Simulation summary

According to HSE06, Cl replacing O in cubic O3Y2 (charge -1, spin 1, about C1 symmetry, nucleus: Y with 5 O at 2.18 to 2.45 Å and 1 Cl at 2.66 Å, with the most spin) (remark: hardly checked against measurements for such a metal; the orbital term is left out, and may be large; the isotropic part lacks core polarization) has a ⁸⁹Y HFC principal value (smallest in magnitude) of -41.5 MHz, a ⁸⁹Y HFC principal value (middle in magnitude) of -42.4 MHz and a ⁸⁹Y HFC principal value (largest in magnitude) of -49.2 MHz.